HfSnS3Se in P3m1, Sb_{S} (site 4 of 6), 1/18 substitution by HSE06+D3(BJ) (remark: doubtful: a missing or small moment may come from starting with too little spin, or none) => calculated widest gap near the Fermi level 0.743 eV, calculated gap between filled and empty levels 0.000 eV, net spin moment of the cell 0.000 μB, largest spin moment on one atom 0.000 μB
NpAsSe in P4/nmm, Va_{Np}^{0}, 24-site supercell by SOGGA => density of states within about 0.4 eV of the Fermi level 1.754 states/eV per atom, spin polarisation near the Fermi level 85.23 %, net spin moment of the cell 22.61 μB, largest spin moment on one atom 3.375 μB
SnSe, Ag_{Sn} in a sheet, 1/18 substitution by PBEsol => work function 4.40 eV
WS2O in Cmme by r2SCAN (remark: doubtful: the cell and its end members may not have kept one structure) => energy of mixing from WO3 and WS3 in the P4/nmm structure -22.48 meV/atom
LuAlC in P2_1/m by PBEsol => elastic Debye temperature 455.4 K
AgGaTe2 in I-42d by LDA => calculated gap between filled and empty levels 0.138 eV
K2W2O7 in P2_1/c, (010)-oriented surface, 6.9 Å slab by HSE12s => electron affinity 2.80 eV
TaMo3 in P4/mmm, Va_{Mo}^{0} (site 1 of 4), 32-atom cell, Ta-rich growth conditions by PET-OMat-S (machine-learned potential) => formation energy 2.92 eV